PbSnO2Se in P4/mmm by DFT-PBE → E_form -0.7 eV/atom